Simulation summary

When interstitial H near the interface of amorphous HfO2 on monolayer WS2 (0.4 Å into the monolayer WS2 from interface 2, bonded to 1 O at charge +1, bonded to 1 Hf at charge -1) is calculated with HSE06+D3(BJ) (remark: one site in one model; one charge is only metastable; this method missed its lab check), the transition level above valence band of monolayer WS2 (+1/0) is 4.19 eV, the transition level below conduction band of monolayer WS2 (+1/0) is -2.12 eV, the transition level above valence band of amorphous HfO2 (+1/0) is 5.54 eV, the transition level below conduction band of amorphous HfO2 (+1/0) is 0.02 eV, the transition level above valence band of monolayer WS2 (+1/-1) is 2.72 eV and the transition level below conduction band of monolayer WS2 (+1/-1) is -0.65 eV.